Computed values

Ga substituting for Ag in φ-AgIn2 (space group I4/mcm) (1 in 8) was studied in HISS, where its density of states within about 0.4 eV of the Fermi energy equals 0.310 states/eV per atom.

A (11-20) slab of rhombohedral O2SnV (space group R-3m) (7.6 Å slab) was studied in HSE06, where its density of states within about 0.2 eV of the Fermi energy equals 0.115 states/eV per atom and its maximum local spin moment equals 2.109 Bohr magnetons.